PdSi [Pnma, #62], Si-rich by 0.2 at.% by PBEsol + dilute-defect thermodynamics (remark: the same calculation in r2SCAN missed its lab check on diffusion in compounds; a lower path may exist) -> apparent b-axis diffusion activation energy at 300 °C, Si antisite–vacancy complex mechanism, formation plus migration 1.35 eV, effective activation energy for divacancy-mediated diffusion along the b axis at 300 °C (formation + migration) 2.55 eV
RuSi [Pm-3m, #221], Ru-rich by 0.2 at.% by RPBE + dilute-defect thermodynamics (remark: the same calculation in r2SCAN missed its lab check on diffusion in compounds; may depend on the cell's size) -> effective activation energy for diffusion via the Si antisite-vacancy pair at 300 °C (formation + migration) 7.42 eV
Zr2Si [I4/mcm, #140], Zr-rich by 0.2 at.% by r²SCAN + dilute-defect thermodynamics (remark: this method missed its lab check on diffusion in compounds; a lower path may exist) -> apparent c-axis diffusion activation energy at 300 °C, Si antisite–vacancy complex mechanism, formation plus migration 11.64 eV
Ta2Si [I4/mcm, #140], Ta-rich by 0.2 at.% by RPBE + dilute-defect thermodynamics (remark: the same calculation in r2SCAN missed its lab check on diffusion in compounds; a lower path may exist) -> apparent c-axis diffusion activation energy at 300 °C, Si antisite–vacancy complex mechanism, formation plus migration 11.25 eV
HfSi [Pnma, #62], Hf-rich by 0.2 at.% by PBEsol + dilute-defect thermodynamics (remark: the same calculation in r2SCAN missed its lab check on diffusion in compounds; a lower path may exist) -> apparent b-axis diffusion activation energy at 300 °C, Si antisite–vacancy complex mechanism, formation plus migration 14.08 eV, E_a^eff (Hf_i, b axis, 300 °C), formation + migration 7.33 eV
W5Si3 [I4/mcm, #140], W-rich by 0.2 at.% by PBEsol + dilute-defect thermodynamics (remark: the same calculation in r2SCAN missed its lab check on diffusion in compounds; a lower path may exist) -> apparent c-axis diffusion activation energy at 300 °C, Si antisite–vacancy complex mechanism, formation plus migration 6.29 eV, apparent c-axis diffusion activation energy at 300 °C, W antisite–vacancy complex mechanism, formation plus migration 4.04 eV, E_a,eff for W_i-mediated diffusion along [001] at 300 °C (formation + migration) 7.23 eV
TiSi [Pnma], 0.2 at.% excess Ti by PBEsol + dilute-defect thermodynamics (remark: the same calculation in r2SCAN missed its lab check on diffusion in compounds; a lower path may exist) -> apparent c-axis diffusion activation energy at 300 °C, Si antisite–vacancy complex mechanism, formation plus migration 13.35 eV, apparent c-axis diffusion activation energy at 300 °C, Ti antisite–vacancy complex mechanism, formation plus migration 2.93 eV
Ti5Si3 [P63/mcm, #193], Ti-rich by 0.2 at.% by RPBE + dilute-defect thermodynamics (remark: the same calculation in r2SCAN missed its lab check on diffusion in compounds; a lower path may exist) -> apparent c-axis diffusion activation energy at 300 °C, Si antisite–vacancy complex mechanism, formation plus migration 9.32 eV